Simulation summary

| Formula | Symmetry | System | Theory | Electronic permittivity with the gap widened to HSE06's | Static permittivity with the gap widened to HSE06's |
|---|---|---|---|---|---|
| InSiTe3 | P-31m | carriers: electrons | PBEsol, with the gap widened to HSE06's | 11.8 | 19.0 |
| HgBeTe2 | I-42d | carriers: electrons | PBEsol, with the gap widened to HSE06's | 9.0 | 13.7 |
| Cu2MgSiTe3S | Cm | carriers: electrons | PBEsol, with the gap widened to HSE06's | 8.0 | 10.1 |
| indium(III) phosphide | - | carriers: electrons | PBEsol, with the gap widened to HSE06's | 9.5 | 12.5 |